| Compound | Space group | Case | Functional | Remark | Result |
|---|---|---|---|---|---|
| bismuth oxytelluride | I4/mmm | substitutional copper on the bismuth site, 1 out of 10 | GGA-PBEsol | - | lattice constant a 3.921 Å; lattice constant c 12.89 Å; mean distance from the doped site to its 4 nearest neighbours 1.944 Å; change in volume per atom -0.192 % |
| WAl12 | Im-3 | Hg substituting for Al, 1 in 24 | r²SCAN | - | lattice constant a 7.574 Å; mean distance from the doped site to its 11 nearest neighbours 2.882 Å; change in volume per atom 1.400 % |
| BaPt₂Cd₄ | P4₂/mnm | substitutional mercury on the cadmium site, 1 out of 16 | r²SCAN | - | lattice constant a 8.459 Å; lattice constant c 4.449 Å; mean distance from the doped site to its 9 nearest neighbours 3.013 Å; change in volume per atom 0.158 % |
| hafnium dodecaboride | Fm3̄m | substitutional gallium on the boron site, Ga doping level: 8.33% | r²SCAN | - | lattice constant a 7.643 Å; mean distance from the doped site to its 5 nearest neighbours 2.035 Å; change in volume per atom 11.30 % |
| Sc2Bi3SbTe9 | Cm | - | r²SCAN+D3(BJ) | - | lattice constant a 20.92 Å; lattice constant b 4.267 Å; lattice constant c 14.38 Å; β of the conventional cell 129.6 ° |
| Ba5Sb4 | P21/c | S substituting for Sb (7-fold site), 1 in 16 | r²SCAN | - | lattice constant a 9.975 Å; lattice constant b 9.125 Å; lattice constant c 9.088 Å; mean distance from the doped site to its 7 nearest neighbours 3.428 Å; change in volume per atom -1.712 % |
| MnCo₂Al | Fm3̄m | substitutional beryllium on the cobalt site, 1 out of 16 | r²SCAN | - | lattice constant a 5.676 Å; mean distance from the doped site to its 8 nearest neighbours 2.494 Å; change in volume per atom 0.803 % |
| Rb₂ZnP₂Se₆ | P1̄ | substitutional antimony on the selenium site (site 5 of 6), 1 out of 24 | GGA-PBEsol | - | lattice constant a 7.376 Å; lattice constant b 7.923 Å; lattice constant c 12.45 Å; mean distance from the doped site to its 2 nearest neighbours 2.597 Å; change in volume per atom 0.830 % |
| zircon-type scandium vanadate | I4₁/amd | substitutional tantalum on the vanadium site, 1 out of 6 | r²SCAN | - | lattice constant a 6.794 Å; lattice constant c 6.207 Å; mean distance from the doped site to its 4 nearest neighbours 1.831 Å; change in volume per atom 1.893 % |
| Mn₂Fe₂Ni₃ | R3m | substitutional rhenium on the manganese site (next to 6 Mn and 6 Ni), Re doping level: 12.5% | r²SCAN | doubtful | lattice constant a 2.586 Å; lattice constant c 43.32 Å; mean distance from the doped site to its 12 nearest neighbours 2.566 Å; change in volume per atom -0.457 % |
| NaMgLaTeO₆ | P2₁/m | - | GGA-PBEsol | - | lattice constant a 5.569 Å; lattice constant b 5.535 Å; lattice constant c 7.850 Å |
| Ta6MnAl6 | R-3m | Nb substituting for Ta (14-fold site), 1 in 24 | r²SCAN | not the ground state | lattice constant a 5.121 Å; lattice constant c 27.35 Å; mean distance from the doped site to its nearest neighbour 2.453 Å; change in volume per atom 0.029 % |